Computed values

[HSE06] Co2 Ge1 Nb2 Si1 (space group No. 115) (remark: doubtful): hole mass (harmonic mean over directions) = 0.568 m_e
[r2SCAN] C1 In2 S1 (space group No. 122), uniaxial strain ε = +3% along [110]: hole mass (harmonic mean over directions) = 0.207 m_e, median energy of the optical transitions = 4.929 eV, energy relative to the unstrained cell = 5.554 meV/atom, uniaxial stress, positive in tension = 2.869 GPa
[PBEsol] Pb1 S6 Zn5 (space group No. 156): hole mass (harmonic mean over directions) = 0.535 m_e
[r2SCAN] Lu1 N2 O1 Ta1 (space group No. 14): hole mass (harmonic mean over directions) = 1.382 m_e